DFT results

rhombohedral ZrLa2MgO6 (R-3, #148)
functional: SOGGA
remark: without LO-TO splitting
highest zone-center phonon frequency: 700 cm⁻¹

Cu3Hg2In3Te8 (P-4)
functional: SevenNet-l3i5 (machine-learned potential)
bulk modulus: 40 GPa